Computed values

According to DFT (PBEsol), ScInO in R$\bar{3}$m (remark: without LO-TO splitting) has an ω$_{max}$(Γ) of 496 cm⁻¹.